Calculated properties

According to r²SCAN, a (017)-oriented surface of Fe₅CoB₂ [Pmmm, orthorhombic] has a work function φ of 4.8 eV.
At the GGA-PBEsol level, V4Re3Os [Im-3m] shows a bulk modulus B of 312 GPa.
At the HSE06 level, Mg₂Ti₂XeF₁₄ [P1̄, triclinic] shows a calculated smallest direct band-gap energy E_g,dir of 4.93 eV.
According to r²SCAN+rVV10, TaRu₃C [Pm3̄m, cubic] has a formation energy of -0.1 eV atom⁻¹.
At the rev-vdW-DF2 level, Nb₂MoB₂C₂ [R3̄m, rhombohedral] shows a calculated band gap E_g of 0.0 eV.
According to r²SCAN+D4, Y5N3F4 [R-3m] has a formation energy of -3.0 eV atom⁻¹.
According to r²SCAN with the gap of HSE06, with independent particles, YBi₅Ti₃MoO₁₈ [P1, triclinic] has a thin-film extinction coefficient (k) at λ = 633 nm of 0.00 and a film RI at 633 nm of 2.47.
At the r²SCAN level, NaInO2 [R-3m] shows a shear modulus of 64 GPa and an E-modulus of 159 GPa.